When the etch step (*Ge)SiHCl2 → *GeH + SiCl2(g) (SiCl2 leaving) on Ge(111) surface with each topmost Ge atom bonded to one H atom (1.25 nm² cell) is calculated with transition-state theory on r²SCAN+rVV10 (remark: this method missed its lab check on barriers), the log10 of the rate constant of crossing the barrier in s⁻¹ (25 °C) is -21.8, the log10 of the rate constant of crossing the barrier in s⁻¹ (250 °C) is -6.8 and the log10 of the rate constant of crossing the barrier in s⁻¹ (600 °C) is 1.2. When the etch step (*O)3Si(NH2) + HF(g) + HF(g) → (*O)2SiF(NH2) + *OH + HF(g) (HF breaking the Si-O back bond, with a second HF as the proton's relay) on α-cristobalite SiO2(101) with 4.9 NH2 per nm² (1.63 nm² cell) is calculated with transition-state theory on HSE06-D3(BJ)//r²SCAN+rVV10 (remark: r2SCAN+rVV10 missed its lab check on barriers; a higher saddle may lie on the way; the products lie above the transition state; the surface is metastable, as it has a lower form), the log10 of the rate constant of crossing the barrier in s⁻¹ (from the adsorbed state, 25 °C) is -15.1, the log10 of the rate constant of crossing the barrier in s⁻¹ (from the adsorbed state, 250 °C) is -3.4 and the log10 of the rate constant of crossing the barrier in s⁻¹ (from the adsorbed state, 600 °C) is 2.8. When the etch step (*Si)2(*SiH)SiH + HCl(g) → (*Si)2SiHCl + *SiH2 (HCl breaking the Si-Si dimer bond; doped with P; P in place of a subsurface Si, two bonds from the site) on H-terminated Si(100)-(2×1) (one H per dimer atom) (1.18 nm² cell) is calculated with transition-state theory on rev-vdW-DF2//r²SCAN+rVV10 (remark: r2SCAN+rVV10 missed its lab check on barriers; a state is metallic, and so sensitive to the k-mesh; for very heavy doping, and the dopant's effect is uncertain by about 0.1 eV), the log10 of the rate constant of crossing the barrier in s⁻¹ (from the adsorbed state, 25 °C) is -5.3 and the log10 of the rate constant of crossing the barrier in s⁻¹ (from the adsorbed state, 250 °C) is 2.4. When the ligand transfer F* + Sn(CH3)4 → CH3* + SnF(CH3)3, which hands CH3 to a top Li atom (originally bonded to 5 F) on LiF(100) (1.18 nm² cell) is calculated with transition-state theory on ωB97M-V//r²SCAN+rVV10 (remark: r2SCAN+rVV10 missed its lab check on barriers; a lower path may exist; the products lie above the transition state), the log10 of the rate constant of crossing the barrier in s⁻¹ (from the adsorbed state, 150 °C) is -21.3, the log10 of the rate constant of crossing the barrier in s⁻¹ (from the adsorbed state, 250 °C) is -14.8 and the log10 of the rate constant of crossing the barrier in s⁻¹ (from the adsorbed state, 350 °C) is -10.5. When the reaction N-H* + Si2H6 → N-SiH2(SiH3)* + H2 (first ligand exchange) on β-Si3N4(0001) with respective NH2 and NH surface densities of 6.0 and 6.0 nm⁻² (1.50 nm² cell) is calculated with transition-state theory on r²SCAN+rVV10 (remark: this method missed its lab check on barriers), the log10 of the rate constant of crossing the barrier in s⁻¹ (from the adsorbed state, 300 °C) is 0.5 and the log10 of the rate constant of crossing the barrier in s⁻¹ (from the adsorbed state, 400 °C) is 2.1. When the reaction CH3* + H* → CH4(g) (recombinative desorption) at the two atoms of one dimer (Ga-CH3 and As-H) on otherwise bare GaAs(001)-c(4×4)α surface (the dimer is the middle one of its block, 1.28 nm² cell) is calculated with transition-state theory on r²SCAN+rVV10 (remark: this method missed its lab check on barriers; the surface rearranged as it relaxed), the log10 of the rate constant of crossing the barrier in s⁻¹ (400 °C) is 2.3, the log10 of the rate constant of crossing the barrier in s⁻¹ (550 °C) is 4.3 and the log10 of the rate constant of crossing the barrier in s⁻¹ (700 °C) is 5.7. When the etch step (*P)2(*PBr)InBr → the surface without it + InBr(g) (InBr leaving; once the site has reacted with 1 Br2) on pristine InP(110) surface (1.47 nm² cell) is calculated with transition-state theory on RPBE//r²SCAN+rVV10 (remark: not checked against measurements; a lower path may exist; a spin crossing wasn't calculated; the products lie above the transition state; this method's largest rise lies between other states), the log10 of the rate constant of crossing the barrier in s⁻¹ (25 °C) is -18.9, the log10 of the rate constant of crossing the barrier in s⁻¹ (250 °C) is -4.7 and the log10 of the rate constant of crossing the barrier in s⁻¹ (600 °C) is 2.8. When the etch step *Ga + *NH2 + HF(g) + NH3(g) → *Ga-F + NH3(g) + NH3(g) (HF turning NH2 into NH3, with NH3 as the proton's relay) on GaN(0001) with every outermost Ga singly capped (NH2:NH3 = 3:1) (1.05 nm² cell) is calculated with transition-state theory on r²SCAN+rVV10 (remark: not checked against measurements; the polar slab has an unscreened field), the log10 of the rate constant of crossing the barrier in s⁻¹ (from an intermediate, 25 °C) is -8.6, the log10 of the rate constant of crossing the barrier in s⁻¹ (from an intermediate, 250 °C) is 0.8 and the log10 of the rate constant of crossing the barrier in s⁻¹ (from an intermediate, 600 °C) is 5.7.